| compound | system | theory | remark | electric quadrupole interaction constant C_Q(⁶⁷Zn) [MHz] | electric-field-gradient (EFG) asymmetry η |
|---|---|---|---|---|---|
| low-density a-InGaZnO4 (ρ = 5.53 g/cm³) | Zn atom (bonded to 4 O; 3.45 Å from the defect) at interstitial H (charge -1; as H on metal; nearest metals In at 1.9 Å, In at 2.0 Å, Zn at 2.2 Å, Ga at 3.2 Å and Zn at 3.3 Å) | r2SCAN | such values missed their lab check; a learned potential made the glass; usually not the lowest form at this charge; the sign means little, as η is near 1 | 20.1 | 0.98 |